{"formula": "Nb3Pt/c-BN(110) contact", "xc": "DFT-r2SCAN", "areal energy density of the interface [J/m²]": 3.72}
{"formula": "hexagonal Ru(0001)/tetragonal AlGaAs2(100) [zincblende (110)] stack", "xc": "r²SCAN+rVV10", "shortest interfacial contact distance [Å]": 2.39, "interface dipole Δ [eV]": 0.96}
{"formula": "Au(111) on K-ended KMgF3(001) (cubic perovskite structure)", "xc": "r²SCAN+rVV10", "remark": "this method failed a lab check: a work of adhesion's change between two substrates", "ideal work of separation (W_sep) [J/m²]": 0.35, "work of adhesion Wad (at most 2γ_metal) [J/m²]": 0.35, "contact angle [degrees]": 135}
{"formula": "Ia-3 Sc2O3(100) on I4/mmm Ca2ZnN2(001)", "xc": "r²SCAN+rVV10", "separation work [J/m²]": 1.94, "shortest interfacial contact distance [Å]": 1.97, "interface dipole Δ [eV]": 0.53}